compound & space group & system & functional & computed direct band gap [eV] \\
\hline
ScPdP & Pnma & (001) surface, 3.7 Å film & HSE06 & 0.538 \\